Computed values

formula, case, theory, remark, binding energy offset of the tantalum 4f7/2 photoemission peak from the substrate's own peak [eV]
"bare cubic TaN(100), distorted", "surface Ta atom (bonded to 5 N, and to O of the adsorbate; 0.6 Å below the adsorbate-free surface's top heavy atom) beside intact adsorbed SiMe3(OMe), coverage 0.65 per nm²", PBEsol ΔSCF on r²SCAN+rVV10 geometries, "its lab check passed, but had no case like this; the thin slab distorts; the surface is metastable, as it has a lower form; the slab is probably too thin, so it may be 0.4 eV off; at best metastable, as a reacted form is lower", 0.00